Sn6SSe3Te2 (Pmm2)
functional: SevenNet-0 (machine-learned potential)
ΔHf: -0.39 eV per atom

CdHg3SeTe3 (R3m)
functional: PET-MAD-S 1.6 (machine-learned potential)
lowest optical-branch frequency at the BZ center (negative for an imaginary mode): 17.13 cm⁻¹
orientation-averaged phonon thermal conductivity at room temperature: 0.617 W/m-K
300 K lattice thermal conductivity (LTC) transverse to the c axis: 0.575 W/m-K
phonon thermal conductivity along the c-axis at room temperature: 0.701 W/m-K
mean κ_lat of the monoisotopic crystal at room temperature: 0.618 W/m-K

In3Zn3Co3Zr2Hf (Imm2, #44), +0.5% biaxial strain in the (001) plane
functional: GGA-PBEsol
lowest optical-branch frequency at the BZ center (negative for an imaginary mode): 44.54 cm⁻¹

wolframite TaInO4 (P2/c, #13)
functional: TASK
computed E_gap: 4.93 eV

KNaAg2Se2 (P-3m1)
functional: PBEsol+D3(BJ)
remark: doubtful: it relaxed to a cell whose proportions differ from the given one's by over 8%
mean atomic volume: 21.9 Å³ per atom

PtIrBa2O6 (Fm-3m, #225)
functional: r²SCAN
remark: not the ground state; doubtful
mean atomic volume: 13.6 Å³ per atom

Ti2CoPtNi2Zn2 (C222)
functional: GGA-PBEsol
bulk modulus: 194 GPa

Bi2OS2 (P4/nmm, #129), +2.25% shear strain between [001] and [100]
functional: r2SCAN+D3(BJ)
remark: without LO-TO splitting
ω_max(Γ): 484 cm⁻¹

Hg3CdTe4 (R3m, #160), at 2 GPa
functional: GGA-PBEsol
mean atomic volume: 33.0 Å³ per atom

Sc4As3Se (Cmmm)
functional: r²SCAN
remark: without LO-TO splitting
ω_max(Γ): 274 cm⁻¹

Ni2SrSi (Pmmn, #59)
functional: GGA-PBEsol
ΔHf: -0.53 eV per atom

GaRuMg (Pmmm, #47)
functional: r2SCAN+SOC
density of states within about 0.2 eV of the Fermi energy: 0.563 states/eV per atom

AcCsO2 (P63/mmc, #194)
functional: MVS
remark: doubtful
mh* (harmonic average over directions): 2.236 m₀

NiNbGe (I4/mmm, #139)
functional: GGA-PBEsol
C33: 367.0 GPa
C44: 90.21 GPa
isotropically averaged Drude plasma energy: 3.009 eV
in-plane Drude plasma frequency: 2.662 eV
Drude plasma energy ħω_p along the c axis: 3.604 eV
orientationally averaged ρλ figure of merit: 15.73 10⁻¹⁶ Ω m²

CoNa2O2 (R-3m, #166)
functional: HSE
highest spin magnetic moment among all atomic sites: 2.889 μB

IrAgS2 (R-3m, #166)
functional: HSE
ΔHf: -0.46 eV per atom

AuLi2Zn (F-43m)
functional: PET-OMat-S (machine-learned potential)
mean atomic volume: 15.1 Å³ per atom

SnCdO3 (R3c, #161)
functional: r²SCAN
computed E_gap: 1.50 eV
experiment: SnCdO3 (perovskite): band gap 3.0 eV

Au2RbPS4 (I222, #23)
functional: r2SCAN-L
remark: doubtful
conduction-band effective mass: 0.38 m₀

IrLiS2 (P-3m1, #164)
functional: WC
remark: doubtful
conduction-band effective mass: 0.42 m₀

SnLu2MgO6 (R-3, #148)
functional: r²SCAN
static εr: 12.4

KNaCdSn (F-43m)
functional: r²SCAN
crystallographic density Dx: 4.507 g cm⁻³
average nearest-neighbour interatomic distance: 3.274 angstrom
unit-cell parameter a: 7.560 angstrom
⟨dNN⟩ (Cd site, 8-fold coordination): 3.274 angstrom

Ga2Ba3O6 (I4/mmm, #139)
functional: MACE-MPA-0 (machine-learned potential)
remark: without LO-TO splitting
ω_max(Γ): 556 cm⁻¹

InPd2Mn (Fm-3m, #225), at 2.5 GPa
functional: r²SCAN
lowest optical-branch frequency at the BZ center (negative for an imaginary mode): 119.8 cm⁻¹

Al4CS4 (Cmc21, #36)
functional: GGA-PBEsol
ΔHf: -0.77 eV per atom

In2Mg2O5 (R3m, #160), +3% uniaxial strain along [0001]
functional: GGA-PBEsol
computed minimum vertical band gap: 1.601 eV

Al2MgBa2O6 (R-3m, #166)
functional: r2SCAN+D4
mh* (harmonic average over directions): 1.224 m₀
highest zone-center phonon frequency of the computed cell: 919.2 cm⁻¹

GaInB3As5 (Cm)
functional: MACE-MPA-0 (machine-learned potential)
ΔHf: 0.09 eV per atom

InTi2N (R3m, #160)
functional: HSE
ΔHf: -1.14 eV per atom

BGa4P4Sb (R3m, #160)
functional: PET-MAD-S 1.6 (machine-learned potential)
C44: 46.49 GPa
ν (Hill average): 0.252
empirical-model Hv: 7.084 GPa
polycrystalline longitudinal sound velocity: 5.633 km/s
transverse elastic wave velocity in the polycrystal: 3.242 km/s
Debye temperature ΘD from the average sound velocity: 395.4 K

AuSiAs (R3m, #160), +3% uniaxial strain along [11-20], other dimensions held
functional: HSE
computed E_gap: 1.27 eV

Ga3InP3Sb (P3m1, #156)
functional: GGA-PBEsol
G_VRH: 35.85 GPa
Hill Young's modulus EH: 91.27 GPa
C11: 116.0 GPa
C12: 48.53 GPa
C13: 32.00 GPa
C33: 146.4 GPa